CaAu2AgZn2 (space group P-3m1, no. 164); HSE12s; computed bandgap 0.00 eV
(100)-oriented B19 TiAu martensite surface, 9.2 Å slab; HSE06 hybrid DFT; computed bandgap 0.00 eV
(010)-oriented Ga3AlN2As2 surface (space group Cm, no. 8), 5.3 Å slab; r2SCAN meta-GGA; ionization energy 5.27 eV
Ti3Nb2 (space group I4/mmm), neutral H interstitial, 25-atom cell; SG4; electronic density of states near the Fermi level (within about 0.4 eV) 1.442 states/eV per atom
AlN (space group Fm-3m, no. 225), Zn dopant on an Al site (Zn_Al), 1 out of 16; r2SCAN meta-GGA; computed widest band gap in the vicinity of the Fermi level 5.315 eV; computed E_LUMO − E_HOMO 0.000 eV; vs measured: undoped AlN (2H, P63mc): band gap = 6.2 eV (direct)
CsKNa2Te2 (space group P4mm, no. 99), neutral Na monovacancy (V_Na), periodic cell with 24 atoms; WC (remark: doubtful); total magnetization of the cell 0.997 μ_B
LuSbI6 (space group C2, no. 5); MACE-MPA-0+D3(BJ) (machine-learned potential); lowest zone-center optical phonon frequency (negative if imaginary) 33.72 cm^-1
SrCaSO (space group I41md, no. 109); HSE06 hybrid DFT; density 3.519 g/cm³; mean nearest-neighbour (NN) spacing 2.467 Å; unit cell dimension a 5.590 Å; unit-cell parameter c 10.62 Å; O–neighbour distance averaged over the 6 closest atoms 2.667 Å; S–neighbour distance averaged over the 6 closest atoms 2.849 Å
double perovskite MgLa2HfO6, N dopant on an O site (N_O) (site 1 of 3), 1 out of 24; MACE-MPA-0 (machine-learned potential); substitution energy E_sub 4.89 eV
MnTeMoO6, Cl dopant on an O site (Cl_O) (3-fold site) in a sheet, 1 out of 24; optPBE-vdW (remark: not the ground state); total magnetization of the cell 21 μ_B; highest spin moment of any atom 4.445 μ_B
In4Ga3AlSe8 (space group P-42m, no. 111), Hg dopant on an In site (Hg_In), 1 out of 8; r2SCAN meta-GGA; substitution energy E_sub 0.95 eV
(111)-oriented Cu3Sn surface (space group Pm-3m, no. 221), 6.6 Å slab; HSE06 hybrid DFT (remark: doubtful: it includes the strain energy of another functional's geometry); surface formation energy 0.74 J m⁻²
Fe2CoPt (space group I-4m2), (100) surface, 5.4 Å film; BEEF-vdW; total magnetic moment per atom 1.98 μB per atom
CdZn2S3 (space group Cc), (010) surface, 17.6 Å film; r2SCAN meta-GGA; mean nearest-neighbour (NN) spacing 2.343 Å; slab thickness between the outermost nuclei 16.04 Å; min. internuclear distance 2.244 Å
(110)-oriented HfPd2Au surface (space group P4/mmm, no. 123), 4.8 Å slab; BLYP (remark: doubtful); electronic density of states near the Fermi level (within about 0.2 eV) 0.455 states/eV per atom
Pd5Ag2 (space group C2/c, no. 15); r2SCAN+rVV10; atomic volume 15.3 Å^3/atom